Computed values

Q: What does PBEsol give for the band of the Si-N stretch of NH2 bonded to Si (3 modes per cell) at the reacting site before the step N-H* + Si(nPr)(OMe)3 → N-Si(nPr)(OMe)2* + MeOH on (0001) surface of β-Si$_{3}$N$_{4}$ bearing 6.0 NH$_{2}$ and 6.0 NH per square nanometer (1.5 nm² surface cell)?
A: The mean length of the bonds involved in the stretch is 1.732 Å.

Q: What does one-shot HSE06 on r2SCAN+rVV10 orbitals and geometries give for a free-standing (0001) film of 6 cation layers cut from wurtzite (P63mc) ZnO (2×2 cell, with 4 × (NH2⁻ added on the positive face and H⁺ added on the negative face) per 36 Å² cell) (remark: not checked against measurements; includes the effect of the field from its faces' net charge)?
A: The slab energy in excess of the bulk crystal and free NH$_{3}$ at 0 K, divided by the total area of both surfaces is 1.054 J/m^2 and the relative energy (bulk P63mc wurtzite plus free NH$_{3}$ at 0 K set to zero) is 198.3 meV per cation.

Task: estimate the B2GP-PLYP-D3(BJ)//ωB97X-D3(BJ) result for the gas-phase dissociative ionization e⁻ + SePhCl → SePh + Cl⁺ + 2 e⁻ (remark: not checked against measurements).
Answer: 0 K thermochemical limit for the reaction 15.37 eV

Q: What does harmonic transition-state theory on rev-vdW-DF2 give for the reaction Si2H6* → 2 SiH3* on Co/Si-terminated CoSi(100) precovered with 1.9 (EtCp) per nm² (supercell area of 1.56 nm²) (remark: this method missed its lab check on clean surfaces' barriers; the barrier may be too high, as the path starts above the reactants' lowest state; a lower path, on which other bonds change too, may exist)?
A: The log₁₀(k_−1/s⁻¹), reverse step, per site with θ = 1 for each reacting adsorbate, T = 300 °C is -1.5 and the log10 of the reactive sticking coefficient at 300 °C, neglecting site blocking by the layer is 0.0.

Task: estimate the optB88-vdW//rev-vdW-DF2 result for the reaction Ir(EtCp)(chd)* → Ir(EtCp)* + chd* on Ir(111) precovered with 5.0 O per nm² (1.61 nm² cell, chd: 1,3-cyclohexadiene) (remark: the same calculation in rev-vdW-DF2 missed its lab check on clean surfaces' barriers; an adsorbed state may be short-lived; the path may rise further; only an estimate, as no saddle converged).
Answer: barrier height from the adsorbed reactant to the transition state 0.09 eV

Task: estimate the PBEsol on r2SCAN geometries result for the recoil ejection of H from the surface of rearranged form of amorphous HfO2 with F, then modified (added HF: 5.0 per nm²) (kick along the outward normal to the H atom, which has 1 H-F bond to the surface and lies 2.36 Å below the highest atom, 1.19 nm² cell at 0 K) (remark: not checked against measurements; a learned potential made the glass).
Answer: energy to remove a neutral H atom to infinity without relaxation 6.17 eV

Task: estimate the rev-vdW-DF2 result for the band of the bend of OH bonded to Ga (the lower in wavenumber of 2 such; one mode per cell) at the reacting site after the step O-H* + AlMe3 → O-AlMe2* + CH4 on a-InGaZnO$_{4}$ with 6.9 surface OH sites per nm² (1.2 nm² surface cell) (remark: not checked against measurements; one small patch, and a learned potential made the glass; the product may have lower forms).
Answer: IR intensity per cell from the dynamic dipole normal to the surface 16 km/mol

Q: What does r2SCAN on HSE06 geometries give for C on N's site next to Mg on B's site in h-BN [P63/mmc] (at the measured lattice, charge +1, spin 1/2, about Cs symmetry, nucleus: B with 3 N at 1.44 to 1.45 Å, 1.44 Å from the atom with the most spin, mean of 2 alike) (remark: in a test radical the isotropic part was over 25% off the all-electron value)?
A: The ¹¹B Fermi contact term A$_{iso}$ is -11.2 MHz and the ¹¹B anisotropic hyperfine constant b (A∥ = a + 2b) is 3.39 MHz.

Task: estimate the r2SCAN+rVV10//rev-vdW-DF2 result for bond scission Si$_{3}$H$_{8}$* → SiH$_{3}$SiH$_{2}$SiH$_{2}$* + H* on Ni/Si-terminated NiSi(111) bearing 1.9 coadsorbed dimethylaminopropoxide (dmap) per nm² (1.54 nm² cell, dmap: 1-dimethylamino-2-propoxide) (remark: the same calculation in rev-vdW-DF2 missed its lab check on clean surfaces' barriers; the layer rearranges into a lower form than its reference; the layer has a lower arrangement that the search missed; getting through the layer probably has a higher barrier; no saddle, as the path falls straight to the products; the top lies below the separated reactants or products).
Answer: proposed-path peak energy vs. separately adsorbed products 1.24 eV

Q: What does r2SCAN+rVV10 give for the reaction In(dmae)3* → In vacancy + In(dmae)3(g) (dmae = 2-dimethylaminoethoxide) at a top In atom (originally bonded to 3 O and 3 F) on fluorinated bixbyite In2O3(111), with 3.4 F per nm² (1.78 nm² cell) (remark: not checked against measurements; a state may be metastable; crowded by its periodic images)?
A: The desorption energy of the etching product is 6.57 eV.

Q: What does r2SCAN+rVV10 give for one Ne atom on free-standing monolayer h-BN with a triangular nine-atom hole (six B and three N) whose 9 rim atoms each carry one H (at the top of the permeation barrier)?
A: The opening enlargement, mean lateral displacement of the nearest N atoms away from the guest is 0.02 Å.

Task: estimate the RPBE//rev-vdW-DF2 result for the reaction Ti(N(CH3)2)3Cp(g) + NH3(g) → TiN(s) + CpH(g) + HN(CH3)2(g) + 2 CH3NCH2(g) + 3/2 H2(g) (remark: this method missed its lab check, putting depositions too far uphill).
Answer: electronic energy change of the reaction, ΔE 1.27 eV, ΔG at 200 °C with each gas at 1 bar -1.66 eV, ΔG at 300 °C with each gas at 1 bar -2.17 eV and ΔG at 400 °C with each gas at 1 bar -2.67 eV